DFT results

compound, symmetry, theory, mean distance from the Al site to its 2 nearest neighbours [Å]
AlBNP, C2/m, r2SCAN+rVV10, 1.876